compound	space group	case	method	remark	E_rel (reference: R3 ordering, 68% unlike pairs) [meV atom⁻¹]
PtZnPb₂O₆	R3, rhombohedral	40% unlike-species pairs, R3 ordering	mBEEF	doubtful: it includes the strain energy of another functional's geometry	-47.01